Simulation summary

Mg3Zn2Se5 (I-4m2), +3% uniaxial strain along [110]
functional: r2SCAN+D3(BJ)
remark: without LO-TO splitting
highest phonon wavenumber at q = 0 (without LO–TO splitting): 345 1/cm

MnP-type PtSi, +1.5% biaxial strain in the (100) plane
functional: SevenNet-l3i5 (machine-learned potential)
remark: without LO-TO splitting
highest phonon wavenumber at q = 0 (without LO–TO splitting): 362 1/cm

HgAgLiSiSe3Te (P1, No. 1)
functional: HSE06
remark: without LO-TO splitting
highest phonon wavenumber at q = 0 (without LO–TO splitting): 423 1/cm

V5Pt (Cmmm)
functional: PET-MAD-S 1.6 (machine-learned potential)
remark: without LO-TO splitting
highest phonon wavenumber at q = 0 (without LO–TO splitting): 283 1/cm